Calculated properties

HfZrO$_{4}$ (HZO) (space group P2$_{1}$), (001) surface, 15.6 Å thick film
functional: DFT-PBE
ionization energy: 4.30 eV

NbMo$_{5}$ (space group P2/m), (100) surface, 11.0 Å thick film
functional: DFT-PBE
surface energy: 3.07 J/m2

WMo2ReS8 (space group Imm2)
functional: rSCAN
density of states within about 0.4 eV of the Fermi level: 0.226 states/eV per atom

ZrTiNbN3 (space group Imm2), (010) surface, 8.8 Å film
functional: DFT-PBEsol
work function: 2.70 eV